Computed values

Compound  Symmetry  Method  DOS at EF with SOC [per eV per atom]
orthorhombic Mg4TiAu5  Pmmm, no. 47  r²SCAN  0.37